DFT results

amorphous HfO2 with 6.7 F per nm², surface F atom (bonded to Hf; 1.7 Å below the adsorbate-free surface's top heavy atom) beside intact adsorbed CO2, coverage 0.84 per nm²; PBEsol ΔSCF on r2SCAN+rVV10 geometries (remark: its lab check passed, but had no case like this; one small patch, and a learned potential made the glass; the surface is metastable, as it has a lower form; a bond of the surface opens); core-level F 1s binding energy (from the vacuum level of the adsorbate-free surface, calibrated to one measured line): 690.46 eV